Calculated properties

CoC4 (Fmmm) was studied in r²SCAN+rVV10, where its theoretical density equals 4.62 g/cc, its energy relative to the most stable decomposition products equals 282 meV atom⁻¹, its crystal binding energy relative to isolated atoms equals 6.88 eV/atom and its density of states at the Fermi level equals 0.12 per eV per atom.
MoInMnO4 (Imma) was studied in r²SCAN+U, where its theoretical density equals 6.05 g/cc and its energy relative to the most stable decomposition products equals 9 meV atom⁻¹.
Al4MoC3 (P3m1) was studied in r²SCAN, where its theoretical density equals 4.12 g/cc, its energy relative to the most stable decomposition products equals 80 meV atom⁻¹, its crystal binding energy relative to isolated atoms equals 5.51 eV/atom and its density of states at the Fermi level equals 0.10 per eV per atom.
Within r²SCAN, Hf2CuO5 (P-6m2) is found to have a theoretical density of 7.27 g/cc, an energy relative to the most stable decomposition products of 313 meV atom⁻¹, a crystal binding energy relative to isolated atoms of 6.58 eV/atom and a density of states at the Fermi level of 0.20 per eV per atom.
Bi5Sn3Tb (Pm) was studied in r²SCAN+rVV10, where its theoretical density equals 8.64 g/cc, its energy relative to the most stable decomposition products equals 119 meV atom⁻¹ and its density of states at the Fermi level equals 0.20 per eV per atom.
Ta4Ge (P2) was studied in r²SCAN, where its theoretical density equals 14.94 g/cc, its energy relative to the most stable decomposition products equals 121 meV atom⁻¹, its crystal binding energy relative to isolated atoms equals 7.29 eV/atom and its density of states at the Fermi level equals 0.61 per eV per atom.
Within r²SCAN+rVV10, ordered Cd0.5Zn0.5GeAs2 (I-42m) is found to have a theoretical density of 5.47 g/cc, an energy relative to the most stable decomposition products of 56 meV atom⁻¹, a crystal binding energy relative to isolated atoms of 3.04 eV/atom and a density of states at the Fermi level of 0.05 per eV per atom.
VMoC (C2/m) was studied in r²SCAN, where its theoretical density equals 7.52 g/cc, its energy relative to the most stable decomposition products equals 115 meV atom⁻¹, its crystal binding energy relative to isolated atoms equals 6.28 eV/atom and its density of states at the Fermi level equals 0.56 per eV per atom.
Within r²SCAN, CdTeO2F2 (P2/c) is found to have a theoretical density of 5.19 g/cc and a crystal binding energy relative to isolated atoms of 3.52 eV/atom.
Within r²SCAN+U, Mn6NiMg7O14 (R-3) is found to have a theoretical density of 4.64 g/cc and an energy relative to the most stable decomposition products of 21 meV atom⁻¹.
Within r²SCAN, AuAl5Si4 (I4/mmm) is found to have a theoretical density of 4.69 g/cc, an energy relative to the most stable decomposition products of 360 meV atom⁻¹, a crystal binding energy relative to isolated atoms of 3.79 eV/atom and a density of states at the Fermi level of 0.35 per eV per atom.
magnesium metasilicate (P-1) was studied in r²SCAN, where its theoretical density equals 3.53 g/cc and its crystal binding energy relative to isolated atoms equals 5.92 eV/atom. In experiments on MgSiO3 (enstatite, Pbca), the density is 3.19 g/cm³ (initial density before shock).
AlMnLaO4 (I4mm) was studied in r²SCAN+U, where its theoretical density equals 5.75 g/cc and its energy relative to the most stable decomposition products equals 165 meV atom⁻¹.
titanium monoarsenide (Fm-3m) was studied in r²SCAN+rVV10, where its theoretical density equals 5.92 g/cc, its energy relative to the most stable decomposition products equals 99 meV atom⁻¹, its crystal binding energy relative to isolated atoms equals 4.97 eV/atom and its density of states at the Fermi level equals 0.62 per eV per atom.
Within r²SCAN+rVV10, BiSn2Nb (P-1) is found to have a theoretical density of 8.65 g/cc, an energy relative to the most stable decomposition products of 43 meV atom⁻¹, a crystal binding energy relative to isolated atoms of 4.14 eV/atom and a density of states at the Fermi level of 0.46 per eV per atom.
Within r²SCAN, YSi5 (P-3m1) is found to have a theoretical density of 3.15 g/cc, an energy relative to the most stable decomposition products of 100 meV atom⁻¹, a crystal binding energy relative to isolated atoms of 4.80 eV/atom and a density of states at the Fermi level of 0.20 per eV per atom.
Within r²SCAN+rVV10, AlZr2Sb2 (Cmce) is found to have a theoretical density of 6.68 g/cc, an energy relative to the most stable decomposition products of 126 meV atom⁻¹, a crystal binding energy relative to isolated atoms of 4.86 eV/atom and a density of states at the Fermi level of 0.31 per eV per atom.
NbCoSr3N4 (C2/c) was studied in r²SCAN, where its theoretical density equals 4.85 g/cc, its energy relative to the most stable decomposition products equals 206 meV atom⁻¹, its crystal binding energy relative to isolated atoms equals 4.82 eV/atom and its density of states at the Fermi level equals 0.06 per eV per atom.
Bi2InTe3 (P-3m1) was studied in r²SCAN+rVV10, where its theoretical density equals 7.61 g/cc, its energy relative to the most stable decomposition products equals 31 meV atom⁻¹, its crystal binding energy relative to isolated atoms equals 2.81 eV/atom and its density of states at the Fermi level equals 0.22 per eV per atom.
Within HSE06+D3, IrBiYO5 (P-1) is found to have a theoretical density of 9.33 g/cc.
Within r²SCAN, Cu2Ge2O5 (Cc) is found to have a theoretical density of 4.13 g/cc, an energy relative to the most stable decomposition products of 130 meV atom⁻¹ and a crystal binding energy relative to isolated atoms of 4.56 eV/atom.
ScMoSbO6 (P-1) was studied in r²SCAN+rVV10, where its theoretical density equals 3.56 g/cc, its energy relative to the most stable decomposition products equals 53 meV atom⁻¹ and its crystal binding energy relative to isolated atoms equals 5.76 eV/atom.
CrFe3As3 (P21/m) was studied in r²SCAN+rVV10, where its theoretical density equals 7.06 g/cc, its energy relative to the most stable decomposition products equals 71 meV atom⁻¹, its crystal binding energy relative to isolated atoms equals 4.08 eV/atom and its density of states at the Fermi level equals 0.48 per eV per atom.
Within r²SCAN+rVV10, chalcopyrite ZnSnN2 (I-42d) is found to have a theoretical density of 6.59 g/cc, an energy relative to the most stable decomposition products of 7 meV atom⁻¹ and a crystal binding energy relative to isolated atoms of 3.83 eV/atom.
Within r²SCAN+rVV10, CrCu4Se5 (R-3m) is found to have a theoretical density of 6.04 g/cc, an energy relative to the most stable decomposition products of 35 meV atom⁻¹, a crystal binding energy relative to isolated atoms of 3.71 eV/atom and a density of states at the Fermi level of 0.42 per eV per atom.
Within r²SCAN, Sr2Ga3Si7 (C2/m) (no spin) is found to have a theoretical density of 3.55 g/cc, a crystal binding energy relative to isolated atoms of 3.92 eV/atom and a density of states at the Fermi level of 0.116 per eV per atom.
Within r²SCAN, Bi3Ag5Sr (P6mm) is found to have a theoretical density of 9.12 g/cc, an energy relative to the most stable decomposition products of 170 meV atom⁻¹, a crystal binding energy relative to isolated atoms of 2.62 eV/atom and a density of states at the Fermi level of 0.34 per eV per atom.
Within r²SCAN+rVV10, Bi2S5 (I4) is found to have a theoretical density of 4.76 g/cc, an energy relative to the most stable decomposition products of 86 meV atom⁻¹ and a crystal binding energy relative to isolated atoms of 3.16 eV/atom.
Na3MoN3 (Cmc21) was studied in r²SCAN, where its theoretical density equals 3.22 g/cc, its energy relative to the most stable decomposition products equals -52 meV atom⁻¹ and its crystal binding energy relative to isolated atoms equals 3.86 eV/atom.
Within r²SCAN, MnTi6Ge (P21/m) is found to have a theoretical density of 5.24 g/cc, an energy relative to the most stable decomposition products of 55 meV atom⁻¹, a crystal binding energy relative to isolated atoms of 4.63 eV/atom and a density of states at the Fermi level of 0.92 per eV per atom.
Within r²SCAN, ZrSi3 (Pmma) is found to have a theoretical density of 4.08 g/cc, an energy relative to the most stable decomposition products of 301 meV atom⁻¹, a crystal binding energy relative to isolated atoms of 5.12 eV/atom and a density of states at the Fermi level of 0.28 per eV per atom.
Within r²SCAN, ScW4B (Cmcm) is found to have a theoretical density of 14.77 g/cc, an energy relative to the most stable decomposition products of 141 meV atom⁻¹, a crystal binding energy relative to isolated atoms of 7.10 eV/atom and a density of states at the Fermi level of 0.41 per eV per atom.